Computed values

P4/nmm BiOCl(001) deposited on F-43m GaAs(100), fit 2 by r2SCAN+rVV10 with HSE06 band edges => valence-band offset (BiOCl minus GaAs) -3.42 eV, conduction-band offset (BiOCl minus GaAs) -1.36 eV